Calculated properties

C3H3O3N3 (R32) was studied in HSE06, where its calculated minimum direct band gap equals 6.54 eV.

chalcopyrite CuFeSe2 was studied in HSE06, where its calculated minimum direct band gap equals 1.51 eV.